Computed values

formula; theory; remark; density [g/cm³]
non-crystalline Sb₅₉Se₃₅Sn₆; r2SCAN+rVV10; a learned potential made the glass; 5.75